Calculated properties

r2SCAN+rVV10 predicts that the band of the C-C stretch of CH bonded to two C and Hf (2 modes per cell) at the reacting site after the step O-H* + (O)2Hf(C5H5)(NMe2)* → (O)3Hf(C5H5)* + HNMe2 (earlier: HfCp(NMe2)3 binds at O-H and loses NMe2 as HNMe2, then the grafted group loses NMe2 as HNMe2 to another O-H) on amorphous SiO2 with 4.1 OH per nm² (1.5 nm² cell) (remark: one small patch, and a learned potential made the glass; the product may have lower forms) has a mean length of the stretching bonds of 1.416 Å and a Cartesian force constant between the bond's two atoms (along the bond) of 29.0 eV/Å².